Crystal, Case, Functional, Remark, Result
"SiH3/RuAl(110), clean surface", "molecular adsorption, coverage 1.00 nm⁻²", RPBE, "the same calculation in r2SCAN+rVV10 missed its lab check; partly dissociated, with a bond stretched by over 18%; at best metastable, as a reacted form is lower in r2SCAN+rVV10", E_ad (negative values indicate attraction to the surface) -2.36 eV
CH3Cl adspecies on the Si-terminated (011) surface of IrSi (cell axes b < a < c), -, rev-vdW-DF2, this method missed its lab check, "adsorption energy, with more negative values meaning stronger binding -0.48 eV; formation energy relative to CH4(g), HCl(g) and H2(g) 0.37 eV"
atomic Cl adsorbed on N-terminated ε-TaN(10-11), -, optB88-vdW//rev-vdW-DF2, the same calculation in rev-vdW-DF2 missed its lab check, "adsorption energy, with more negative values meaning stronger binding -4.78 eV; formation energy relative to HCl(g) and H2(g) -2.58 eV"
AlMe2Cl adsorbed on amorphous SiO2 with 2.1 OSiMe3 and 2.1 OH per nm², "molecular adsorption, coverage 0.69 nm⁻²", r2SCAN+rVV10, "not checked against measurements; distant slab atoms move, so it may depend on the cell's size; one small patch, and a learned potential made the glass; counts from the monomer, though the vapour can be largely dimers; the surface is metastable, as it has a lower form", E_ad (negative values indicate attraction to the surface) -1.36 eV
NH3 adsorbed on the Rh(111) surface precovered with 6.0 × 10^14 N atoms/cm², slab cell with a surface area of 1.01 nm², RPBE//rev-vdW-DF2, the same calculation in rev-vdW-DF2 missed its lab check on clean surfaces; the layer has a lower arrangement that the search missed, "adsorption energy, with more negative values meaning stronger binding -0.78 eV; adsorption energy relative to that on the clean surface (positive = destabilized) -0.20 eV"
Ir(EtCp)(chd) adsorbed on Ir(111) precovered with 5.6 NH per nm², "1.61 nm² cell, chd: 1,3-cyclohexadiene", optB88-vdW//rev-vdW-DF2, the same calculation in rev-vdW-DF2 missed its lab check on clean surfaces; the layer has a lower arrangement that the search missed; the search may have missed a lower arrangement of the layer, "adsorption energy, with more negative values meaning stronger binding -1.27 eV"
AlEt3 adsorbed on bare InP(110), "molecular adsorption, coverage 0.68 nm⁻²", rev-vdW-DF2//r2SCAN+rVV10, "the same calculation in r2SCAN+rVV10 missed its lab check; counts from the monomer, though the vapour can be largely dimers", E_ad (negative values indicate attraction to the surface) -1.49 eV
"BMe3 adsorbed on Si(100)-(2×1), with one Cl on each dimer atom", "molecular adsorption, coverage 0.85 nm⁻²", r2SCAN+rVV10, not checked against measurements, E_ad (negative values indicate attraction to the surface) -0.28 eV
acetic acid adsorbed on bare β-Si3N4(0001), "molecular adsorption, coverage 0.67 nm⁻²", RPA@PBEsol//r2SCAN+rVV10, "not checked against measurements; the surface is metastable, as it has a lower form; at best metastable, as a reacted form is lower in r2SCAN+rVV10", E_ad (negative values indicate attraction to the surface) -2.60 eV
W(CO)6 adsorbed on W(110), -, rev-vdW-DF2, this method missed its lab check, "adsorption energy, with more negative values meaning stronger binding -0.38 eV; formation energy ΔE_f with respect to solid tungsten and gaseous CH4, H2O and H2 11.16 eV"
clean anatase TiO2(101) with adsorbed SiCl4, "molecular adsorption, coverage 0.86 nm⁻²", HSE06-D3//r2SCAN+rVV10, "not checked against measurements; at best metastable, as a reacted form is lower in r2SCAN+rVV10", E_ad (negative values indicate attraction to the surface) -0.81 eV
AlCl3 adsorbed on Al/Co-terminated CoAl(110), -, r2SCAN+rVV10//rev-vdW-DF2, "the same calculation in rev-vdW-DF2 missed its lab check; some starts fell apart, so it may be short-lived; the slab's lower magnetic state isn't used", "adsorption energy, with more negative values meaning stronger binding -2.07 eV; formation energy referenced to solid Al and gas-phase HCl and H2 -5.19 eV"
TiCl4 adsorbed on Si-terminated TiSi(210) (axes b < c < a), -, rev-vdW-DF2, this method missed its lab check, "adsorption energy, with more negative values meaning stronger binding -2.41 eV; formation energy referenced to solid Ti and gas-phase HCl and H2 -7.21 eV"
SiH4 adsorbed on the Si-terminated Mo5Si3(110) surface, -, r2SCAN+rVV10//rev-vdW-DF2, "the same calculation in rev-vdW-DF2 missed its lab check; some starts fell apart, so it may be short-lived", "adsorption energy, with more negative values meaning stronger binding -1.26 eV"
NH3/Ge(100)-(2×1) with SH and H on opposite ends of each dimer and every SH on the same side of the row, "molecular adsorption, coverage 0.78 nm⁻²", RPBE-D3//r2SCAN+rVV10, not checked against measurements, E_ad (negative values indicate attraction to the surface) -0.41 eV
"HfCp(NMe2)3 adsorbed on hydroxylated wurtzite ZnO(10-10), with 3.0 terminal OH, 3.0 bridging OH and 3.0 H2O per nm²", "molecular adsorption, coverage 0.75 nm⁻²", ωB97M-V//r2SCAN+rVV10, "not checked against measurements; at best metastable, as a reacted form is lower in r2SCAN+rVV10", E_ad (negative values indicate attraction to the surface) -1.01 eV
HNEt2 adsorbed on bare monoclinic ZrO2(-111), "coverage 0.75 per nm², intact", rev-vdW-DF2//r2SCAN+rVV10, -, E_ad (negative values indicate attraction to the surface) -1.38 eV
"butanal adsorbed on hydroxylated monoclinic HfO2(-111), with 2.3 terminal OH and 2.3 bridging OH per nm²", "coverage 0.76 per nm², intact", RPBE-D3//r2SCAN+rVV10, not checked against measurements; a bond of the surface opens, E_ad (negative values indicate attraction to the surface) -1.03 eV
Me2S2 adsorbed on bare Cu(111), "molecular adsorption, coverage 1.14 nm⁻²", rev-vdW-DF2, "the same calculation in r2SCAN+rVV10 missed its lab check; at best metastable, as a reacted form is lower in r2SCAN+rVV10", E_ad (negative values indicate attraction to the surface) -1.04 eV
NH3 adsorbed on the clean α-MoO3(010) surface, "molecular adsorption, coverage 0.77 nm⁻²", RPBE-D3//r2SCAN+rVV10, -, E_ad (negative values indicate attraction to the surface) -0.28 eV
cyclo-CH(CH2CH3)CH2CH2CH2CH2CH2 adsorption structure on Mo(111), -, optB88-vdW//rev-vdW-DF2, the same calculation in rev-vdW-DF2 missed its lab check, "adsorption energy, with more negative values meaning stronger binding -0.87 eV; formation energy relative to CH4(g) and H2(g) 4.15 eV"
HCl on fluorinated β-phase Ga2O3(010) with terminal and bridging F densities of 2.9 and 8.7 nm⁻², "molecular adsorption, coverage 0.73 nm⁻²", RPA+rSE@PBEsol//r2SCAN+rVV10, "not checked against measurements; partly dissociated, with a bond stretched by over 18%; the surface is metastable, as it has a lower form", E_ad (negative values indicate attraction to the surface) -0.79 eV
"thiophene adsorbed on fluorinated α-Al2O3(0001), with 15.3 bridging F per nm²", "molecular adsorption, coverage 0.73 nm⁻²", RPBE-D3//r2SCAN+rVV10, not checked against measurements, E_ad (negative values indicate attraction to the surface) -0.33 eV
SiCl3OH/t-WSi2(112) (Si-terminated), -, r2SCAN+rVV10//rev-vdW-DF2, the same calculation in rev-vdW-DF2 missed its lab check, "adsorption energy, with more negative values meaning stronger binding -0.59 eV; ΔE_form (ref. H2O(g), SiH4(g), HCl(g), H2(g)) -4.08 eV"